HSE run on Pt5NiAs (P4/mmm) finished: calculated energy gap = 0.00 eV
HSE run on rhombohedral PdCoNi2Si8 (R-3m), at 6 GPa finished: calculated energy gap = 0.00 eV
vdW-DF-C09 run on LiAs3O8 (C2/m), +1.5% biaxial strain in the (001) plane finished: calculated energy gap = 1.15 eV
HSE run on rhombohedral ordered In0.375Ga0.625As (R3m), R3m order with 38% unlike pairs finished: calculated energy gap = 0.62 eV
r²SCAN run on MoSi2-type HfPd2 finished: calculated energy gap = 0.00 eV
GW (G0W0@PBE) run on ordered GeSe0.5Te0.5, two-dimensional crystal finished: calculated energy gap = 0.79 eV
HSE06+D3(BJ) run on triclinic C14H4O12 (P-1) finished: calculated energy gap = 3.14 eV
LDA+SOC run on AuBe5-type LuCu5, on the lattice of UCu5 finished: calculated energy gap = 0.00 eV
PBEsol+DMFT run on orthorhombic Mn3B4 (Immm), +1% biaxial strain in the (010) plane finished: calculated energy gap = 0.00 eV [experiment: unstrained Mn3B4 (Immm): band gap = 0 eV (metallic, no gap)]
LDA run on hexaiodobenzene (C6I6), -0.75% biaxial strain in the (001) plane finished: calculated energy gap = 0.99 eV
LDA run on hexagonal KCoBr3 (P63/mmc), spins ferromagnetic finished: calculated energy gap = 0.00 eV
HSE run on monoclinic PbCdSn2S4 (P2/m) finished: calculated energy gap = 0.00 eV
r²SCAN run on rhombohedral ordered Ga0.4Al0.6P (R3m) finished: calculated energy gap = 1.87 eV
r²SCAN run on orthorhombic ordered Si0.5Ge0.25Sn0.25 (Pmm2) finished: calculated energy gap = 0.27 eV
HSE run on La2NiO4 (I4/mmm), +3% uniaxial strain along [001] (remark: not the ground state; doubtful) finished: calculated energy gap = 0.79 eV [experiment: unstrained La2NiO4 (K2NiF4 type, I4/mmm): band gap = 4.0 eV]
evGW0@r2SCAN run on triclinic Ag3AuHg2O8 (P-1) finished: calculated energy gap = 1.83 eV